{"formula": "Cu2HfGe", "sg": "Cmcm", "xc": "r²SCAN", "avg. Im ε_inter for λ from 800 to 2500 nm": 25}
{"formula": "Ta3Sn intermetallic", "sg": "P4/mmm", "xc": "r²SCAN", "avg. Im ε_inter for λ from 800 to 2500 nm": 35}
{"formula": "Ti3Fe5 intermetallic", "sg": "P4/mmm", "xc": "r²SCAN", "avg. Im ε_inter for λ from 800 to 2500 nm": 35}
{"formula": "scandium iridium boride ScIr2B2", "sg": "I4/mmm", "xc": "r²SCAN", "avg. Im ε_inter for λ from 800 to 2500 nm": 21}
{"formula": "NiPdPt4 intermetallic", "sg": "P4/mmm", "xc": "r²SCAN", "avg. Im ε_inter for λ from 800 to 2500 nm": 54}
{"formula": "Y2Co3Al14", "sg": "P63/mmc", "xc": "r²SCAN", "avg. Im ε_inter for λ from 800 to 2500 nm": 47}
{"formula": "TiIrP", "sg": "Pnma", "xc": "r²SCAN", "avg. Im ε_inter for λ from 800 to 2500 nm": 30}
{"formula": "Ta2ZnAl", "sg": "Amm2", "xc": "r²SCAN", "avg. Im ε_inter for λ from 800 to 2500 nm": 32}
{"formula": "barium rhodium germanide BaRh3Ge2", "sg": "Imma", "xc": "r²SCAN", "avg. Im ε_inter for λ from 800 to 2500 nm": 19}
{"formula": "Ba2AuAl6Si4", "sg": "R-3m", "xc": "r²SCAN", "avg. Im ε_inter for λ from 800 to 2500 nm": 14}
{"formula": "lanthanum cobalt germanide La2CoGe", "sg": "P2_1/m", "xc": "r²SCAN", "avg. Im ε_inter for λ from 800 to 2500 nm": 26}
{"formula": "titanium zinc carbide Ti2ZnC", "sg": "R-3m", "xc": "r²SCAN", "avg. Im ε_inter for λ from 800 to 2500 nm": 31}
{"formula": "Y4PdPt3 intermetallic", "sg": "Pm", "xc": "r²SCAN", "avg. Im ε_inter for λ from 800 to 2500 nm": 33}
{"formula": "TiTaMoRu intermetallic", "sg": "P4mm", "xc": "r²SCAN", "avg. Im ε_inter for λ from 800 to 2500 nm": 29}
{"formula": "zinc antimonide ZnSb", "sg": "Imm2", "xc": "r2SCAN+rVV10", "avg. Im ε_inter for λ from 800 to 2500 nm": 8.4}
{"formula": "La6IrSe3S2", "sg": "C2/m", "xc": "r2SCAN+rVV10", "avg. Im ε_inter for λ from 800 to 2500 nm": 21}
{"formula": "Sc4AgInGa2", "sg": "R-3m", "xc": "r²SCAN", "avg. Im ε_inter for λ from 800 to 2500 nm": 23}
{"formula": "TbPtSn intermetallic", "sg": "Pnma", "xc": "r²SCAN", "avg. Im ε_inter for λ from 800 to 2500 nm": 23}
{"formula": "Co2AlSi2", "sg": "P-3m1", "xc": "r²SCAN", "avg. Im ε_inter for λ from 800 to 2500 nm": 15}
{"formula": "strontium nickel germanide Sr2NiGe3", "sg": "Fmmm", "xc": "r²SCAN", "avg. Im ε_inter for λ from 800 to 2500 nm": 20}
{"formula": "Pt2TiGa intermetallic", "sg": "Pmmn", "xc": "r²SCAN", "avg. Im ε_inter for λ from 800 to 2500 nm": 30}
{"formula": "niobium sulfide Nb3S4", "sg": "P6_3/m", "xc": "r²SCAN", "avg. Im ε_inter for λ from 800 to 2500 nm": 12}
{"formula": "niobium copper phosphide Nb2CuP", "sg": "P2_1/m", "xc": "r²SCAN", "avg. Im ε_inter for λ from 800 to 2500 nm": 41}
{"formula": "barium magnesium zinc silicide BaMgZn2Si2", "sg": "P-3m1", "xc": "r²SCAN", "avg. Im ε_inter for λ from 800 to 2500 nm": 15}